First-principles data

Task: estimate the r2SCAN meta-GGA result for Au₃₂Al₁₅Ge (No. 139).
Answer: density of states within about 0.4 eV of the Fermi energy 0.232 states/eV per atom

Q: What does r2SCAN+SOC give for an As_N center in TaMoN (No. 129) (12.5% As substitution)?
A: The density of states within about 0.4 eV of the Fermi energy is 0.249 states/eV per atom.

Q: What does r2SCAN meta-GGA give for a neutral Va_Ti center in ordered Hf₀.₅Ti₀.₅FeIrGa (No. 115) (32-atom simulation cell) (remark: doubtful)?
A: The density of states within about 0.4 eV of the Fermi energy is 0.404 states/eV per atom, the spin polarisation near the Fermi level is 3.97 %, the cell spin magnetic moment is 4.568 μ_B and the largest on-site spin moment is 2.437 μ_B.

Q: What does MS0 give for a neutral Te vacancy in In5Bi2Te (Fmm2) (32-atom cell)?
A: The density of states within about 0.4 eV of the Fermi energy is 0.470 states/eV per atom.

Task: estimate the BEEF-vdW result for an In_Ge center in Zr₃RuAl₃Ge₂ (No. 157) (site fraction 1/6).
Answer: density of states within about 0.4 eV of the Fermi energy 0.550 states/eV per atom

Q: What does optB88-vdW give for In substituting for Pd in Ba3Sr2Pd (Immm) (16.7% In)?
A: The density of states within about 0.4 eV of the Fermi energy is 1.069 states/eV per atom.

Q: What does TASK give for Ni substituting for Co in Pt2Co2SiGe (P4mm) (25% Ni)?
A: The density of states within about 0.4 eV of the Fermi energy is 0.639 states/eV per atom and the spin polarisation near the Fermi level is -17.86 %.

Q: What does DFT (PBEsol) give for an As_N center (site 1 of 2) in Ta₄CN₃ (No. 187) (site fraction 1/12)?
A: The density of states within about 0.4 eV of the Fermi energy is 0.361 states/eV per atom.

Task: estimate the HSE06 hybrid DFT result for TaCu₂Al (No. 99).
Answer: density of states within about 0.4 eV of the Fermi energy 0.295 states/eV per atom

Task: estimate the DFT (PBEsol) result for ScRuNiSi₂ (No. 119).
Answer: density of states within about 0.4 eV of the Fermi energy 0.475 states/eV per atom

Q: What does r2SCAN+D3(BJ)-ATM give for a neutral Va_C center (site 4 of 5) in Hf₂Zr₂MoC₅ (No. 160) (30-atom simulation cell)?
A: The density of states within about 0.4 eV of the Fermi energy is 0.222 states/eV per atom.

Task: estimate the r2SCAN meta-GGA result for a neutral Pd vacancy in Ba2YPdO6 (Fm-3m) (40-atom cell).
Answer: density of states within about 0.4 eV of the Fermi energy 0.926 states/eV per atom

Task: estimate the DFT-LDA result for FeRhAs2 (Pmn21).
Answer: density of states within about 0.4 eV of the Fermi energy 0.563 states/eV per atom

Q: What does rMS-RPBEl give for Hf₅Bi₄ (No. 87)?
A: The density of states within about 0.4 eV of the Fermi energy is 0.910 states/eV per atom.

Q: What does MS-B86bl give for a neutral Zr-on-Ni antisite in ZrNiSi (Pnma) (24-atom cell)?
A: The density of states within about 0.4 eV of the Fermi energy is 0.548 states/eV per atom.

Q: What does optB88-vdW give for awaruite (Ni₃Fe)?
A: The density of states within about 0.4 eV of the Fermi energy is 0.866 states/eV per atom, the spin polarisation near the Fermi level is -58.36 % and the largest on-site spin moment is 2.769 μ_B.
When Ni3Fe (Pm-3m) is measured, the ordered moment is 2.97 μB (Cu3Au type, for Fe, ordered, neutron diffraction).